According to Stillinger-Weber (force field), the cadmium telluride CdTe [P6_422, No. 181] (+2% axial strain in the [0001] direction) has an energy relative to the unstrained cell of 1.151 meV/atom and a uniaxial stress, positive in tension of 0.600 GPa.

According to MACE-MPA-0 (machine-learned potential), CaCNi3 [Pm-3m, No. 221] (remark: without LO-TO splitting) has a top optical phonon of 410 cm⁻¹.